Simulation summary

Calculations on a TiAl(112̄0) slab (space group P6̄m2) (7.1 Å slab) with MACE-MPA-0 (machine-learned potential) yield a surface energy of 1.55 J m-2.

With HSE06, we obtain for a SrCaSTe(112̄0) slab (space group R3m) (11.0 Å slab) an IP of 4.71 eV.

Calculations on Mo substituting for Fe (next to 8 Fe) in Fe3Al (space group Fm-3m) (1 in 24) with PBE (remark: doubtful) yield a lattice parameter along the a axis of 5.747 angstrom, a mean distance between the dopant and its 8 nearest neighbours of 2.508 angstrom and a volumetric strain based on volume per atom of 0.475 %.

Calculations on a Ta₂O₅(010) slab (space group Cmmm) (6.6 Å slab) with HSE06@PBE yield a CBM depth below vacuum of 3.11 eV. Measurements on Ta2O5 (phase not stated) find an electron affinity of 3.3 eV.